vanadium hafnium platinum sulfide VHf₂Pt₂S₁₀ in P3̄m1 | rev-vdW-DF2 | largest spin moment on one atom 1.149 μB